First-principles data

Within r2SCAN, YNbSi (I4/mmm) is found to have a K$_0$ of 106 GPa.
Within r²SCAN+U, MgIn$_6$WO$_{12}$ (P$\bar{1}$) is found to have an effective mass of holes at an angle of 4° to [1$\bar{1}$1] of 14 m_0 and an effective mass of holes at an angle of 17° to [10$\bar{1}$] of 20 m_0.
Within r2SCAN, Ni$_5$SiP (P4/mmm) is found to have a number of 3d electrons per nickel atom in filled states of 8.9, an occupied Ni 3d band center relative to the Fermi level of -2.55 eV, a number of 3p electrons per silicon atom in filled states of 3.1, an occupied Si 3p band center relative to the Fermi level of -5.17 eV, a number of 3p electrons per phosphorus atom in filled states of 3.9 and an occupied P 3p band center relative to the Fermi level of -6.06 eV.
Within r²SCAN+rVV10, Tl$_2$BiSbS$_4$ (Imma) is found to have a nearest-neighbour Sb–S distance of 2.80 Å, a nearest-neighbour Bi–S distance of 2.85 Å and a nearest-neighbour Tl–S distance of 3.08 Å.
CeEuF$_6$ (Fm$\bar{3}$m) was studied in r2SCAN, where its formation energy equals -4.12 eV per atom.
LaAuIn6 (P4/mmm) was studied in r2SCAN, where its hyperbolic window width equals 0.00 eV and its average interband ε₂ between 800 and 2500 nm equals 44.
Within r2SCAN, HfTiFe$_4$ (P$\bar{3}$m1) is found to have a number of 5d electrons per hafnium atom in filled states of 3.2, an occupied Hf 5d band center relative to the Fermi level of -2.51 eV, a number of 3d electrons per titanium atom in filled states of 2.9, an occupied Ti 3d band center relative to the Fermi level of -1.98 eV, a number of 3d electrons per iron atom in filled states of 6.8 and an occupied Fe 3d band center relative to the Fermi level of -2.62 eV.
Cs$_3$Pb$_2$(CO$_3$)$_3$I (C2/m) was studied in r2SCAN, where its number of 2p electrons per carbon atom in filled states equals 1.4, its DOS-weighted average of E − E$_{VBM}$ over occupied C 2p states equals -6.10 eV, its number of 2p electrons per oxygen atom in filled states equals 4.8, its DOS-weighted average of E − E$_{VBM}$ over occupied O 2p states equals -3.39 eV, its number of 5p electrons per iodine atom in filled states equals 5.6 and its DOS-weighted average of E − E$_{VBM}$ over occupied I 5p states equals -0.46 eV.